DFT results

r2SCAN+rVV10 run on La(Hf) substitutional point defect at the 180° domain wall with (010) wall plane in FE orthorhombic Pca2_1 HfO2, with the tetragonal pattern kept and the polar layers in register, at -1% biaxial strain across the polar axis, charge -1, defect at (0, 0, 0) of the non-polar parent's cell, one defect per 53 Å² of wall finished: shortest bond length of La at its most favorable position at the domain wall = 2.22 Å, Bader charge on La at the lowest-energy domain-wall site = 2.14 e, d_min(La) in the preferred domain = 2.21 Å, Bader charge of La in its preferred domain = 2.14 e